First-principles data

MnFePtNi9 (P4mm) by r2SCAN -> D(E) averaged from about 0.4 eV below to about 0.4 eV above E_F 0.812 states/eV per atom, spin polarisation near the Fermi level -57.30 %, max. atomic spin moment m_s 3.615 μ_B
AgCuHgGeSe4 (Ama2), -2.4% uniaxial strain along [100] by WC -> D(E) averaged from about 0.4 eV below to about 0.4 eV above E_F 0.381 states/eV per atom
hexagonal NpB2 (neptunium diboride) (P6/mmm, no. 191) by LDA -> D(E) averaged from about 0.4 eV below to about 0.4 eV above E_F 1.159 states/eV per atom, max. atomic spin moment m_s 1.185 μ_B
monoclinic Ta2MnSe4 (C2/m, no. 12), parallel magnetic moments by optB86b-vdW -> D(E) averaged from about 0.4 eV below to about 0.4 eV above E_F 0.450 states/eV per atom, spin polarisation near the Fermi level 2.66 %, max. atomic spin moment m_s 3.948 μ_B
trigonal Pb5SnS5Te (P3m1, no. 156), biaxial ε_∥ = -0.5%, (0001) plane by rev-vdW-DF2 -> D(E) averaged from about 0.4 eV below to about 0.4 eV above E_F 0.067 states/eV per atom, elastic strain energy 0.354 meV atom⁻¹, average in-plane normal stress (+ tensile, − compressive) -0.336 GPa
tetragonal Pt12Ag3Sn (P4/mmm, no. 123), at the lattice parameters of Ni12Ag3Sn by r2SCAN -> D(E) averaged from about 0.4 eV below to about 0.4 eV above E_F 0.537 states/eV per atom
monoclinic C6H8As2O4 (P2_1/c, no. 14) by LDA -> D(E) averaged from about 0.4 eV below to about 0.4 eV above E_F 0.036 states/eV per atom
monoclinic MgSn2HgSe4 (P2/m, no. 10) by HSE06 -> D(E) averaged from about 0.4 eV below to about 0.4 eV above E_F 0.160 states/eV per atom
orthorhombic Fe5Pt6Pd (Cmmm, no. 65), FM state by GAM -> D(E) averaged from about 0.4 eV below to about 0.4 eV above E_F 0.760 states/eV per atom, spin polarisation near the Fermi level -54.53 %, max. atomic spin moment m_s 3.215 μ_B
cubic Hf4Zr4Mo3WIr4 (P-43m, no. 215) by r2SCAN -> D(E) averaged from about 0.4 eV below to about 0.4 eV above E_F 0.765 states/eV per atom
trigonal Si3C2Sn (P3m1, no. 156), at 4 GPa by r2SCAN -> D(E) averaged from about 0.4 eV below to about 0.4 eV above E_F 0.112 states/eV per atom
hexagonal TaWMo2Co12 (P-6m2, no. 187), biaxial ε_∥ = -1%, (0001) plane by PBEsol -> D(E) averaged from about 0.4 eV below to about 0.4 eV above E_F 0.900 states/eV per atom, spin polarisation near the Fermi level -2.49 %, max. atomic spin moment m_s 0.246 μ_B, elastic strain energy 4.406 meV atom⁻¹, average in-plane normal stress (+ tensile, − compressive) -6.252 GPa
BaNi2Zn3 (Cmcm), +2.25% shear strain between [001] and [010] by r2SCAN -> D(E) averaged from about 0.4 eV below to about 0.4 eV above E_F 0.549 states/eV per atom, elastic strain energy 1.305 meV atom⁻¹, shearing stress (τ) 1.045 GPa
monoclinic TaW2ReS8 (Cm, no. 8), uniaxial strain ∥ [001]: +2% by r2SCAN+D3(BJ) -> D(E) averaged from about 0.4 eV below to about 0.4 eV above E_F 0.332 states/eV per atom, elastic strain energy 4.500 meV atom⁻¹, uniaxial stress (tension positive) 3.890 GPa
Pt2CoNi9 (P4/mmm) by AM05+SOC -> D(E) averaged from about 0.4 eV below to about 0.4 eV above E_F 1.498 states/eV per atom, max. atomic spin moment m_s 1.804 μ_B, largest orbital moment magnitude on any atom 0.096 μ_B
cubic Ta2CrFe (Fm-3m, no. 225) by v2-sregTM -> D(E) averaged from about 0.4 eV below to about 0.4 eV above E_F 0.519 states/eV per atom